Simulation summary

La2Fe2Ga (space group Immm) / r2SCAN / largest spin moment within a sphere: 2.76 μB
Ni2GeO4 (space group Fd-3m) / r2SCAN+U / largest spin moment within a sphere: 1.70 μB / best other order less best altermagnet: -12 meV per magnetic atom; vs measured: ordered moment 2.2 μB (cubic, for Ni, 4.2 K)
NbVNi3 (space group Cmcm) / r2SCAN / largest spin moment within a sphere: 0.30 μB
Fe3Cl8 (space group C2/m) / r2SCAN+U+rVV10 / largest spin moment within a sphere: 3.84 μB
HfMnGa5 (space group P4/mmm) / r2SCAN / largest spin moment within a sphere: 2.61 μB
Na2Sc2NpSe6 (space group C2/m) / r2SCAN+rVV10 / largest spin moment within a sphere: 3.04 μB
Cu2(SeO3)2·H2O (space group P21/c) / r2SCAN+U / largest spin moment within a sphere: 0.74 μB / best other order less best altermagnet: -0.8 meV per magnetic atom
AgMg2WO6 (space group P21/c) / r2SCAN / largest spin moment within a sphere: 0.37 μB / best other order less best altermagnet: -26 meV per magnetic atom